1. monoclinic HfO2 [P21/c], N on O's site next to a vacancy of O, charge 0, spin 1/2, on the O site with 4 Hf at a mean 2.20 Å and the O site with 3 Hf at a mean 2.08 Å, about C1 symmetry, nucleus: Hf with 5 O at 2.07 to 2.17 Å and 1 N at 2.12 Å, 4.1 Å from the atom with the most spin: HSE06 (remark: hardly checked against measurements for such a metal; the orbital term is left out, and may be large; the isotropic part lacks core polarization) isotropic ¹⁷⁷Hf hyperfine coupling a 63.8 MHz, axial ¹⁷⁷Hf hyperfine coupling b (A∥ = a + 2b) 6.36 MHz